AgCuCdSnTe4 [I-4], on the lattice of AgCuZnSnTe4 by MACE-MPA-0 (machine-learned potential) -> lowest zone-center optical phonon frequency (negative if imaginary) 29.47 cm^-1